Computed values

With PBEsol, we obtain for a (100)-oriented surface of IrCu2Al3 intermetallic (Cmmm, #65) (4.2 Å film) an average nearest-neighbour interatomic distance of 2.532 Å, a vertical distance between the film's topmost and bottommost nuclei of 2.312 Å and a minimum distance between any two atoms of 2.494 Å.
Calculations on N substituting for S in BeCdSSe (R3m) (1 in 7) with LDA yield a lattice parameter a of 3.773 Å, a unit-cell edge length c of 18.83 Å, a mean dopant–nearest-neighbour distance of 1.578 Å and a relative variation of the volume per atom of -3.415 %.
With MACE-MPA-0 (machine-learned potential), we obtain for the (11-20) surface of ScAlO3 (R3c) (10.1 Å film) an E_surf of 1.42 J/m2.
Calculations on the neutral point defect V_K in ordered Cs0.5K0.5Br0.5I0.5 (Pmm2, #25) (under +1% of biaxial strain in the (100) plane (on the ordered crystal's own axes), 32-atom cell) with PBEsol yield a maximum spin magnetic moment on a single atom of 0.073 μ_B.
Calculations on the (100) surface of HfO2 (P42/nmc) (3.6 Å film) with r2SCAN yield a valence band maximum below the vacuum level of 6.45 eV.
In the lab, MoB4 (P63/mmc) shows a density of 6.176 g/cm³. Calculations on MoB4 (Immm) with PBE yield a lattice parameter a of 2.961 Å, a b-axis length of 4.979 Å, a unit-cell edge length c of 5.774 Å, a density ρ of 5.431 g cm⁻³, an average nearest-neighbour interatomic distance of 1.865 Å and a minimum distance between any two atoms of 1.779 Å.
With HSE06, we obtain for a 2D slab of SnZrS2Se2 (Pm, #6) (1 layer) a calculated band-gap energy of 0.00 eV.
In experiments on bulk RbBr (rocksalt, Fm-3m), the band gap is 7.4 eV. Calculations on the (001) surface of rock-salt RbBr (Fm-3m) (17.0 Å film) with HSE06 yield a calculated minimum direct energy gap of 5.348 eV.
With AM05, we obtain for the lithium rhodium hydride Li4RhH4 (I4/m, #87) a density of states within about 0.4 eV of the Fermi energy of 0.141 states/eV per atom.
With PBE+D3(BJ), we obtain for a 2D slab of ordered In0.75Ga0.25Se (Pm, #6) (1 layer) (remark: doubtful) a valence band maximum below the vacuum level of 6.00 eV.
With LDA, we obtain for the (110) surface of BeZnO2 (I-42d) (7.6 Å film) (remark: doubtful: it includes the strain energy of another functional's geometry) an E_surf of 1.78 J/m2.
With PBEsol, we obtain for the (001) surface of MnP-type PdSi (Pnma) (12.2 Å film) an E_surf of 1.81 J/m2.